First-principles data

crystal, space group, case, functional, remark, result
amorphous Al2O3 with 7.2 OH per nm², -, "reaction O-H* + MoOCl4 → O-MoOCl3* + HCl at a full inhibitor layer of acetylacetone (enol) (bound by Hacac + OH* → C5H7O2* + H2O; 3.6 per nm²), 1.11 nm² cell, gas at 10 Pa", transition-state theory on HSE06-D3(BJ)//r2SCAN+rVV10, "not checked against measurements; a product has no bond to the surface, and might desorb; from a constrained structure, not a true saddle; one patch of a glass that a learned potential made; the adsorbed precursor is ionized, so this holds only at about one per cell; the slab has a lower form; with estimated vibrations", "log₁₀ of the net reaction rate per surface site (s⁻¹) at 250 °C, side reactions ignored -11.6; log₁₀ of the net reaction rate per surface site (s⁻¹) at 400 °C, side reactions ignored -9.1; log₁₀ of the net reaction rate per surface site (s⁻¹) at 550 °C, side reactions ignored -7.5"
Rh(111) (clean surface), -, "surface Rh atom (bonded to H and 9 Rh, and to C of the adsorbate; 0.1 Å above the adsorbate-free surface's top heavy atom) beside intact adsorbed CH2, coverage 1.01 per nm²", PBEsol ΔSCF on r2SCAN+rVV10 geometries, "at best metastable, as a reacted form is lower", Fermi-referenced Rh 3d5/2 XPS binding energy calibrated to a single measured peak 307.11 eV; binding energy offset of the rhodium 3d5/2 photoemission peak from the substrate's own peak -0.11 eV
In-Ga-O in the amorphous phase (In:Ga at. ratio 3:1), -, "Ga atom (bonded to 4 O at 1.82 to 1.85 Å), defect-free, quenched sample 4", LAK on r2SCAN geometries, such values missed their lab check; a learned potential made the glass, C_Q(⁷¹Ga) 8.6 MHz
"Dy-substituted Pbca Hf0.5Zr0.5O2 (antipolar orthorhombic), Dy/(all cations) = 18.8%, compensating O vacancy site fraction = 4.69%", -, "stress-free, one quasi-random Hf13Zr13Dy6O61 cell", HSE06 on r2SCAN+rVV10 geometries, not checked against measurements; the polar phase is strongly distorted; a more distorted form of the stress-free polar phase is lower; the antipolar phase is strongly distorted; a more distorted form of the stress-free antipolar phase is lower, "energy difference from the polar Pca2_1 phase, E − E(Pca2_1) -22.1 meV per formula unit"
hexagonal tungsten carbide, No. 187, "suspended 1.21 nm diameter [2-1-10]-oriented nanowire, 32 atoms per repeat, as W16C16", PBEsol on rescaled r2SCAN geometries, "functionals differ widely on its moments; its moments gain little, and may vanish with more k-points", "largest atomic moment, m_max 0.06 μ_B; lowest signed atom-resolved magnetic moment (positive along the largest moment) 0.00 μ_B; net magnetic moment per 32-atom cell (sum of atomic moments) 0.17 μ_B"
reaction Al(N(CH3)2)2(MeCp)* → Al(N(CH3)2)(MeCp)* + N(CH3)2* on Al/Sc-terminated Al3Sc(111), -, -, r2SCAN+rVV10//rev-vdW-DF2, this method puts whole depositions too far uphill, reaction energy at infinite separation of the adsorbed species -0.23 eV
"1H-WS2 monolayer, free-standing, with two side-by-side S vacancies in the upper S plane and one Ni atom", -, at the transition state for passing through, r2SCAN+rVV10, -, distortion energy of the sheet 4.61 eV
bare Cu(111) slab, -, "reaction SiH2I2 → SiH2I* + I* at a full inhibitor layer of aniline (bound by aniline → C6H6N* + ½ H2; 5.4 per nm²), less one molecule per cell,, 1.48 nm² cell, gas at 10 Pa", transition-state theory on r2SCAN+rVV10, "not checked against measurements; from a constrained structure, not a true saddle; the top may be a constrained point on the way into the layer; with estimated vibrations", base-10 logarithm of the Arrhenius A factor for reaction from the adsorbed precursor state in s⁻¹ at 400 °C 12.2; decadic logarithm of the rate coefficient in s⁻¹ for reaction out of the adsorbed state at 400 °C 8.8
amorphous indium gallium zinc oxide with an atomic ratio of In:Ga:Zn = 1:3:2, -, "In atom (neighbours O at 2.05, 2.11, 2.19, 2.21, 2.27 and 2.39 Å; nearest metal Ga at 2.99 Å), defect-free, quenched sample 2", r2SCAN ΔSCF, not checked against measurements; a learned potential made the glass, "In 3d chemical shift in binding energy, referenced to the average of all In sites in the defect-free film -0.34 eV"
"aqueous conversion of [Ni(C6H6NO6)(H2O)2]⁻ (octahedral, triplet, ligand bound by 1 amine N and 3 carboxyl O) to [Ni(C6H6NO6)(H2O)]⁻ (square pyramidal, triplet, ligand bound by 1 amine N and 3 carboxyl O)", -, "balanced by liquid water; ligand, in any protonation state: nitrilotriacetate", ωB97M-V/SMD//B3LYP-D4 with no outer waters, not checked against measurements, standard Gibbs energy difference (products − reactants) at 25 °C 20.9 kJ/mol
"Ir–Ir pair (neutral atoms, isolated)", -, "lowest electronic state found, head-on collision, by centre-of-mass energy", scalar-relativistic MP2, "not checked against measurements; lacks spin-orbit coupling, which matters here; far from CCSD(T), as second order isn't enough", minimum internuclear distance at a collision energy of 1 eV 1.727 Å; minimum internuclear distance at a collision energy of 3 eV 1.686 Å; minimum internuclear distance at a collision energy of 10 eV 1.587 Å
cubic IrAl, No. 221, "(110) surface, 16.9 Å slab, relaxed in the 1×1 cell, cut between atomic planes 2.12 Å apart, with Ir and Al outermost on both sides, for the Al atom 2.20 Å below the outermost atom", DFT (r2SCAN), -, vertical shift from the bulk lattice site (positive towards the vacuum) 0.04 Å; in-plane shift Δr_∥ from the bulk lattice site 0.00 Å; partial charge from Bader analysis 2.25 e; shortest Al-Ir interatomic distance 2.48 Å
SiClI3 adsorbed on Ru/Si-terminated CsCl-type RuSi(110), -, -, r2SCAN+rVV10//rev-vdW-DF2, "the same calculation in rev-vdW-DF2 missed its lab check; some starts fell apart, so it may be short-lived", "binding energy to the surface (negative if bound) -1.30 eV; formation energy relative to HCl(g), SiH4(g), HI(g) and H2(g) -4.16 eV"
silicon-rich hydrogenated amorphous silicon nitride (SiN:H) with 13% H (modelled as Si52N56H16), -, "reaction Si-H + HF → Si-F + H2 of one molecule with one Si-H bond, at one 1.48 Å bond picked as typical, with the attacked Si bonded to 1 H and 3 N, and the leaving H to 1 Si, before the molecule comes", r2SCAN+rVV10, the glass is a bond-switching model, net atomic charge on the attacked Si (Bader) 2.98 e; Bader charge on the leaving H atom -0.66 e
H2(ads) → 2 H(ads) on mixed-terminated (Al/Co) CoAl(110), -, -, rev-vdW-DF2, this method missed its lab check; it probably has a faster way to split; the saddle is mainly another motion than the bond's breaking, "intrinsic activation energy of the surface step, from the adsorbed reactant 0.07 eV; E_TS relative to the gas-phase reactant 0.03 eV"
low-density a-InGaZnO4 (ρ = 5.53 g/cm³), -, "O atom (bonded to 1 In, 1 Ga and 1 Zn; 3.34 Å from the defect) at interstitial H (charge -1; as H on metal; nearest metals In at 1.8 Å, In at 2.1 Å, Zn at 2.9 Å, In at 3.4 Å and In at 3.5 Å)", DFT (r2SCAN), "not checked against measurements; a learned potential made the glass; usually not the lowest form at this charge; without the cell's charged background, about 0.2 eV higher per unit of positive charge; with the core hole its sign may differ", initial-state O 1s core-level binding energy shift relative to the O average in the defect-free film -0.29 eV; initial-state O 1s core-level binding energy shift relative to the same atom in the defect-free structure -0.20 eV
a Si dangling bond (backed by two Si and one Ge) near the interface of HfO2/SiO2 on Si0.5Ge0.5(001) strained to Si, -, "0.6 Å into the Si0.5Ge0.5 from interface 4, the lower (001) face of Si0.5Ge0.5 against SiO2", TASK, one site in one model; shallow levels aren't counted, equilibrium charge state with E_F = E_VBM of Si0.5Ge0.5 0.00 e; stable defect charge state at E_F = E_C of Si0.5Ge0.5 -1 e
an isolated pair of neutral As and Zr atoms, -, "lowest electronic state found, spin-unrestricted", scalar-relativistic LDA, unlike r2SCAN's, net number of unpaired spins at a separation of 1.5 Å 1; net number of unpaired spins at a separation of 1.6 Å 1
α-cristobalite SiO2(101) with a single-silanol density of 4.9 nm⁻², -, "band of the Si-O stretch of OH bonded to Si (mixed with the motion of the slab's own bonds; one mode per cell) at the reacting site after the step O-H* + GaMe3 → O-GaMe2* + CH4, 1.6 nm² cell", r2SCAN+rVV10, not checked against measurements; the product may have lower forms, surface-normal component of the infrared intensity per cell 74 km/mol
Pca2_1 HfO2:Sc with 6.25% Sc on the cation sublattice and 1.56% compensating plus 3.12% uncompensated V_O on the O sublattice, -, "stress-free, one quasi-random Hf30Sc2O61 cell", r2SCAN+rVV10, not checked against measurements, "ε_r^S (static, mean) 21.1; mean electronic dielectric constant 5.07; static k value along the long a-axis at fixed strain 18.9; static dielectric constant along b at fixed strain 22.3; static relative permittivity ε_r along the polar c-axis at constant strain 22.3"
intralayer O interstitial in free-standing monolayer BiOCl, -, -, dielectric-dependent range-separated hybrid r2SCAN, a further charge may be stable; a charge is only barely stable, favoured charge state q for E_F in the middle of the gap 0.00 e; q_max (stable charge states) 2 e; most negative stable charge state -1 e
amorphous Si3N4 with 4.3×10¹⁴ cm⁻² NH2 and 4.3×10¹⁴ cm⁻² NH, -, "reaction [C2H3O2]* + Ru(dmbd)(CO)3 → [C2H3O2]Ru(dmbd)(CO)2* + CO (Ru(dmbd)(CO)3 = tricarbonyl(2,3-dimethylbutadiene)ruthenium) at a full inhibitor layer of acetic acid (bound by AcOH + NH2* → C2H3O2* + NH3; 4.3 per nm²), less one molecule per cell,, 1.16 nm² cell", rev-vdW-DF2//r2SCAN+rVV10, not checked against measurements; an unconfirmed saddle; its edge-sharing tetrahedra may be unusually reactive; one patch of a glass that a learned potential made; the slab has a lower form, TS energy relative to separated reactants 1.14 eV; activation energy E_a referenced to the adsorbed state 1.82 eV
monoclinic hafnia, -, "point defect Co_Hf, charge -1, spin 2, about C1 symmetry, nucleus: Co with 5 O at 1.92 to 2.26 Å, part of the defect and with the most spin", PBEsol on HSE06 geometries, "not checked against measurements; the sign means little, as η is near 1", C_Q(⁵⁹Co) 149 MHz
unsupported 7-cation-layer Hf0.5Zr0.5O2 (100) slab cleaved from the monoclinic P21/c phase, -, "Hf and Zr in alternate planes, bare", r2SCAN+rVV10, not checked against measurements, average bond length d_avg in cation layer 1 counted from the side where the vacuum level is higher 2.078 Å; average bond length d_avg in cation layer 2 counted from the side where the vacuum level is higher 2.130 Å; average bond length d_avg in cation layer 3 counted from the side where the vacuum level is higher 2.135 Å; average bond length d_avg in cation layer 4 counted from the side where the vacuum level is higher 2.135 Å; average bond length d_avg in cation layer 5 counted from the side where the vacuum level is higher 2.133 Å; average bond length d_avg in cation layer 6 counted from the side where the vacuum level is higher 2.148 Å
gas-phase reaction CH3CH(CH3)NCCHNC(CH3)CH3 → CH3C(CH3)NCH + CH3CH(CH3)NC, -, -, r2SCAN+rVV10//PBE0-D3(BJ), not checked against measurements, ΔH_rxn at 298 K 197.8 kJ/mol
InO + F⁻ channel of DEA to gaseous InOF, -, -, ωB97M-V//ωB97X-D3(BJ), not checked against measurements, thermochemical threshold at 0 K 0.54 eV
hexagonal tantalum nitride, No. 187, "WC-type structure, in shear on (0001) along [2-1-10], other stresses relaxed", DFT (r2SCAN), past the first instability in r2SCAN, "lowest phonon frequency on a small supercell's q-grid at shear strain γ = 17.5% (zone-center acoustic modes omitted, negative for an unstable mode) 2.05 THz; lowest phonon frequency on a small supercell's q-grid at shear strain γ = 21% (zone-center acoustic modes omitted, negative for an unstable mode) -3.75 THz; lowest phonon frequency on a small supercell's q-grid at shear strain γ = 24.5% (zone-center acoustic modes omitted, negative for an unstable mode) -6.02 THz"
the gas-phase reaction VCl3Br → VCl3 + Br, -, -, a collision-limit estimate on PBE0-D3(BJ), not checked against measurements, upper-limit estimate of log10(k_∞ / s⁻¹) at T = 200 °C -8.8; upper-limit estimate of log10(k_∞ / s⁻¹) at T = 300 °C -4.4; upper-limit estimate of log10(k_∞ / s⁻¹) at T = 400 °C -1.3
Ti on free-standing graphene with an O_4 divacancy (O substituting rim carbons), -, at the transition state for passing through, r2SCAN+rVV10, -, "atom–sheet distance, measured from the sheet's mid-plane 0.00 Å; q_Bader(Ti) 1.43 e; atomic moment of titanium by Hirshfeld analysis 1.87 μ_B; M_tot 2.08 μ_B; nearest-neighbour Ti–O distance 1.97 Å; distortion energy of the sheet 0.85 eV"
reaction AlCl2(NCO)(g) → AlCl2(g) + NCO(g), -, -, B2GP-PLYP-D3(BJ)//ωB97X-D3(BJ), not checked against measurements, "bond strength (BDE, 0 K) 5.27 eV"
cubic cobalt monosilicide, No. 198, "free-standing (100) nanofilm (thickness 0.22 nm), 4 atomic layers, both faces Co/Si-terminated and cut 0.87 Å above the next Co/Si layer, 300 K, current along the less conductive in-plane <100> axis", DFT (r2SCAN), "not checked against measurements; the relaxation wasn't fully converged; magnetic here, unlike the bulk, perhaps spuriously; functionals differ widely on its moments", ballistic Landauer conductance per width 3.95 G₀/nm; area-normalized ballistic conductance 1.40 ×10¹⁵ S/m²; ballistic conductance per unit area normalised by its bulk value 21.3; fraction of bulk conductivity at the same constant scattering time 80.3; ratio of majority-spin to total ballistic conductance 52 %
bare Ir(111), -, "ordered monolayer of the carboxylic acid C19H38O2 (R-COOH → RCOO* + ½ H2, R = octadecyl), 5.24 molecules per nm², 1 per cell", rev-vdW-DF2, -, number of gauche dihedrals in the tail chains 0 per cell; avg. no. of bonds to substrate 2 per molecule; average O–Ir bond length (molecule–surface) 2.11 Å